Computed values

cubic BeSe (110) on top of brownmillerite-type Ca2Al2O5 (010) by r2SCAN+rVV10 → work of separation 1.67 J/m², shortest distance across 1.50 Å, interface dipole 1.42 eV
P4/nmm LaOCl(001) on C2/m As2Te3(100) by r2SCAN+rVV10 → work of separation 0.214 J/m², shortest distance across 3.44 Å, interface dipole 0.231 eV